Calculated properties

Compound & Space group & Functional & Remark & Energy of formation [eV per atom] & experiment \\
\hline
MgZnTe$_2$ & R3m & MACE-MPA-0 (machine-learned potential) & - & -0.7 & - \\
Pt$_2$GaSb & Pmn2$_1$ & SevenNet-0 (machine-learned potential) & - & -0.6 & - \\
RhCuAl$_2$ & Fm-3m & AM05 & - & -0.6 & - \\
RuS$_2$ & P6$_3$/mmc & MACE-MPA-0 (machine-learned potential) & doubtful: it includes the strain energy of another functional's geometry & -0.2 & RuS2 (Pa-3): formation enthalpy -197 kJ/mol (single crystal) \\